r²SCAN+rVV10 gives FeCoPtNi [I-4m2] an electronic DOS in a window of about ±0.2 eV centered on the Fermi energy of 0.596 states/eV per atom, an average band velocity magnitude at E$_{F}$ of 4.012 10⁵ m/s, a spin polarisation of the electronic states near the Fermi level of -54.07 % and a largest on-site spin moment of 3.155 Bohr magnetons.
DFT-r2SCAN gives the (101) surface of Sc2NbSi2 [P4/mbm] (13.0 Å film) an electronic DOS in a window of about ±0.2 eV centered on the Fermi energy of 0.760 states/eV per atom.
DFT-HSE06 predicts that a tetragonal YTaGe(100) slab [P4/nmm] (10.0-Å-thick slab) has an electronic DOS in a window of about ±0.2 eV centered on the Fermi energy of 0.596 states/eV per atom.
DFT-PBEsol gives the (110) surface of TiCo2Al3 [P4/mmm] (6.0 Å film) an electronic DOS in a window of about ±0.2 eV centered on the Fermi energy of 0.930 states/eV per atom.
DFT-HSE06 gives an orthorhombic Pt$_{2}$Cu$_{5}$Ge(100) slab [Pbam] (10.5-Å-thick slab) an electronic DOS in a window of about ±0.2 eV centered on the Fermi energy of 0.229 states/eV per atom.
GAM predicts that the (010) surface of Ni3Sn2Sb2 [Cm] (6.0 Å film) has an electronic DOS in a window of about ±0.2 eV centered on the Fermi energy of 0.588 states/eV per atom.
DFT-HSE06 gives a (001)-oriented slab of Zr$_{3}$NbBi (thickness ≈ 11 Å, indices referred to the ordered cell, Sn substituted for the outermost Bi) an electronic DOS in a window of about ±0.2 eV centered on the Fermi energy of 1.055 states/eV per atom.
DFT-r2SCAN gives an orthorhombic TiTe(110) slab [Pnma] (9.7-Å-thick slab) an electronic DOS in a window of about ±0.2 eV centered on the Fermi energy of 0.835 states/eV per atom.